| crystal | space group | case | theory | result |
|---|---|---|---|---|
| silver manganese tin sulfide (Ag$_{2}$MnSnS$_{4}$) | No. 121 | 119Sn Mössbauer spectrum | DFT (r2SCAN) | isomeric shift of Sn referred to CaSnO$_{3}$ or SnO$_{2}$ 1.44 mm/s; quadrupole splitting (QS) at the Sn site -0.15 mm/s; principal component of the electric field gradient at the tin site 1.78 ×10²¹ V/m²; asymmetry parameter of the electric field gradient at Sn 0.05 |
| SnBF$_{4}$ | No. 14 | 119Sn Mössbauer spectrum | DFT (r2SCAN) | isomeric shift of Sn referred to CaSnO$_{3}$ or SnO$_{2}$ 3.27 mm/s; quadrupole splitting (QS) at the Sn site -3.59 mm/s; principal component of the electric field gradient at the tin site 39.7 ×10²¹ V/m²; asymmetry parameter of the electric field gradient at Sn 0.76 |
| AgSnTeSe$_{4}$ | No. 74 | 119Sn Mössbauer spectrum | r2SCAN+rVV10 | isomeric shift of Sn referred to CaSnO$_{3}$ or SnO$_{2}$ 2.36 mm/s; quadrupole splitting (QS) at the Sn site 0.19 mm/s; principal component of the electric field gradient at the tin site -2.10 ×10²¹ V/m²; asymmetry parameter of the electric field gradient at Sn 0.72 |
| Sr-Pd-Sn compound SrPdSn$_{2}$ | No. 166 | 119Sn Mössbauer spectrum | DFT (r2SCAN) | isomeric shift of Sn referred to CaSnO$_{3}$ or SnO$_{2}$ 1.99 mm/s; quadrupole splitting (QS) at the Sn site 0.05 mm/s; principal component of the electric field gradient at the tin site -0.57 ×10²¹ V/m²; asymmetry parameter of the electric field gradient at Sn 0.00 |
| ZnTiSn(PO$_{4}$)$_{3}$ | No. 161 | 119Sn Mössbauer spectrum | DFT (r2SCAN) | isomeric shift of Sn referred to CaSnO$_{3}$ or SnO$_{2}$ -0.26 mm/s; quadrupole splitting (QS) at the Sn site -0.05 mm/s; principal component of the electric field gradient at the tin site 0.63 ×10²¹ V/m²; asymmetry parameter of the electric field gradient at Sn 0.00 |
| Zr-Co-Sn compound ZrCoSn | No. 189 | 119Sn Mössbauer spectrum | DFT (r2SCAN) | isomeric shift of Sn referred to CaSnO$_{3}$ or SnO$_{2}$ 1.51 mm/s; quadrupole splitting (QS) at the Sn site 0.37 mm/s; principal component of the electric field gradient at the tin site -4.43 ×10²¹ V/m²; asymmetry parameter of the electric field gradient at Sn 0.09 |
| La-Ir-Sn compound LaIr$_{3}$Sn$_{2}$ | No. 191 | 119Sn Mössbauer spectrum | DFT (r2SCAN) | isomeric shift of Sn referred to CaSnO$_{3}$ or SnO$_{2}$ 1.39 mm/s; quadrupole splitting (QS) at the Sn site 1.08 mm/s; principal component of the electric field gradient at the tin site -13.0 ×10²¹ V/m²; asymmetry parameter of the electric field gradient at Sn 0.00 |
| In$_{2}$SnBr$_{2}$Cl$_{2}$ | No. 12 | 119Sn Mössbauer spectrum | r2SCAN+rVV10 | isomeric shift of Sn referred to CaSnO$_{3}$ or SnO$_{2}$ 4.27 mm/s; quadrupole splitting (QS) at the Sn site -0.30 mm/s; principal component of the electric field gradient at the tin site 3.35 ×10²¹ V/m²; asymmetry parameter of the electric field gradient at Sn 0.73 |
| Ca-Mg-Pd-Sn compound CaMgPd$_{4}$Sn$_{2}$ | No. 166 | 119Sn Mössbauer spectrum | DFT (r2SCAN) | isomeric shift of Sn referred to CaSnO$_{3}$ or SnO$_{2}$ 1.59 mm/s; quadrupole splitting (QS) at the Sn site -0.61 mm/s; principal component of the electric field gradient at the tin site 7.34 ×10²¹ V/m²; asymmetry parameter of the electric field gradient at Sn 0.00 |
| potassium mercury tin sulfide (K$_{2}$HgSnS$_{4}$) | No. 5 | 119Sn Mössbauer spectrum | r2SCAN+rVV10 | isomeric shift of Sn referred to CaSnO$_{3}$ or SnO$_{2}$ 1.33 mm/s; quadrupole splitting (QS) at the Sn site 0.92 mm/s; principal component of the electric field gradient at the tin site -11.0 ×10²¹ V/m²; asymmetry parameter of the electric field gradient at Sn 0.25 |
| La3AgSnS7 | P63 | 119Sn Mössbauer spectrum | DFT (r2SCAN) | isomeric shift of Sn referred to CaSnO$_{3}$ or SnO$_{2}$ 1.33 mm/s; quadrupole splitting (QS) at the Sn site 0.34 mm/s; principal component of the electric field gradient at the tin site -4.08 ×10²¹ V/m²; asymmetry parameter of the electric field gradient at Sn 0.00 |
| Cd-Sn-Bi compound CdSnBi$_{2}$ | No. 225 | 119Sn Mössbauer spectrum | r2SCAN+rVV10 | isomeric shift of Sn referred to CaSnO$_{3}$ or SnO$_{2}$ 3.10 mm/s; quadrupole splitting (QS) at the Sn site 0.00 mm/s |
| rubidium thallium tin bromide (RbTlSn$_{2}$Br$_{6}$) | No. 15 | 119Sn Mössbauer spectrum | r2SCAN+rVV10 | isomeric shift of Sn referred to CaSnO$_{3}$ or SnO$_{2}$ 3.51 mm/s; quadrupole splitting (QS) at the Sn site 1.14 mm/s; principal component of the electric field gradient at the tin site -13.8 ×10²¹ V/m²; asymmetry parameter of the electric field gradient at Sn 0.15 |
| sodium protactinium tin selenide (Na$_{3}$PaSn$_{2}$Se$_{6}$) | No. 12 | 119Sn Mössbauer spectrum | r2SCAN+rVV10 | isomeric shift of Sn referred to CaSnO$_{3}$ or SnO$_{2}$ 3.86 mm/s; quadrupole splitting (QS) at the Sn site 0.04 mm/s; principal component of the electric field gradient at the tin site -0.51 ×10²¹ V/m²; asymmetry parameter of the electric field gradient at Sn 0.56 |
| Sr-Mg-Au-Sn compound SrMgAuSn$_{2}$ | No. 119 | 119Sn Mössbauer spectrum | DFT (r2SCAN) | isomeric shift of Sn referred to CaSnO$_{3}$ or SnO$_{2}$ 1.91 mm/s; quadrupole splitting (QS) at the Sn site 1.21 mm/s; principal component of the electric field gradient at the tin site -14.3 ×10²¹ V/m²; asymmetry parameter of the electric field gradient at Sn 0.34 |
| La-Sc-Ag-Sn compound LaSc$_{2}$Ag$_{2}$Sn$_{2}$ | No. 166 | 119Sn Mössbauer spectrum | DFT (r2SCAN) | isomeric shift of Sn referred to CaSnO$_{3}$ or SnO$_{2}$ 1.77 mm/s; quadrupole splitting (QS) at the Sn site 0.68 mm/s; principal component of the electric field gradient at the tin site -8.17 ×10²¹ V/m²; asymmetry parameter of the electric field gradient at Sn 0.00 |
| uranium tin sulfide (USn$_{2}$S$_{5}$) | No. 15 | 119Sn Mössbauer spectrum | r2SCAN+rVV10 | isomeric shift of Sn referred to CaSnO$_{3}$ or SnO$_{2}$ 3.57 mm/s; quadrupole splitting (QS) at the Sn site 0.22 mm/s; principal component of the electric field gradient at the tin site 2.30 ×10²¹ V/m²; asymmetry parameter of the electric field gradient at Sn 0.99 |
| potassium zinc tin oxide (K$_{2}$ZnSnO$_{4}$) | No. 82 | 119Sn Mössbauer spectrum | DFT (r2SCAN) | isomeric shift of Sn referred to CaSnO$_{3}$ or SnO$_{2}$ 0.61 mm/s; quadrupole splitting (QS) at the Sn site -0.50 mm/s; principal component of the electric field gradient at the tin site 6.02 ×10²¹ V/m²; asymmetry parameter of the electric field gradient at Sn 0.00 |
| scandium indium tin nitride (Sc$_{4}$InSnN) | No. 63 | 119Sn Mössbauer spectrum | DFT (r2SCAN) | isomeric shift of Sn referred to CaSnO$_{3}$ or SnO$_{2}$ 1.77 mm/s; quadrupole splitting (QS) at the Sn site 0.33 mm/s; principal component of the electric field gradient at the tin site -4.00 ×10²¹ V/m²; asymmetry parameter of the electric field gradient at Sn 0.02 |
| Pt-Sn-Bi compound Pt$_{2}$SnBi | No. 59 | 119Sn Mössbauer spectrum | DFT (r2SCAN) | isomeric shift of Sn referred to CaSnO$_{3}$ or SnO$_{2}$ 1.73 mm/s; quadrupole splitting (QS) at the Sn site -0.51 mm/s; principal component of the electric field gradient at the tin site 6.15 ×10²¹ V/m²; asymmetry parameter of the electric field gradient at Sn 0.11 |
| SrAg2GaSn | Imm2 | 119Sn Mössbauer spectrum | DFT (r2SCAN) | isomeric shift of Sn referred to CaSnO$_{3}$ or SnO$_{2}$ 1.96 mm/s; quadrupole splitting (QS) at the Sn site 0.65 mm/s; principal component of the electric field gradient at the tin site -7.56 ×10²¹ V/m²; asymmetry parameter of the electric field gradient at Sn 0.48 |
| Ag-Zn-Sn compound Ag$_{2}$ZnSn | No. 123 | 119Sn Mössbauer spectrum | DFT (r2SCAN) | isomeric shift of Sn referred to CaSnO$_{3}$ or SnO$_{2}$ 2.61 mm/s; quadrupole splitting (QS) at the Sn site -0.65 mm/s; principal component of the electric field gradient at the tin site 7.79 ×10²¹ V/m²; asymmetry parameter of the electric field gradient at Sn 0.00 |
| SnTa3S6 | P63/mcm | 119Sn Mössbauer spectrum | DFT (r2SCAN) | isomeric shift of Sn referred to CaSnO$_{3}$ or SnO$_{2}$ 3.88 mm/s; quadrupole splitting (QS) at the Sn site 0.11 mm/s; principal component of the electric field gradient at the tin site -1.29 ×10²¹ V/m²; asymmetry parameter of the electric field gradient at Sn 0.00 |
| Ba-Mg-Cu-Sn compound BaMgCuSn$_{2}$ | No. 119 | 119Sn Mössbauer spectrum | DFT (r2SCAN) | isomeric shift of Sn referred to CaSnO$_{3}$ or SnO$_{2}$ 1.94 mm/s; quadrupole splitting (QS) at the Sn site 1.14 mm/s; principal component of the electric field gradient at the tin site -12.1 ×10²¹ V/m²; asymmetry parameter of the electric field gradient at Sn 0.95 |